InCaSb (Cmcm) / r2SCAN+rVV10 / V/N 30.7 Å³/atom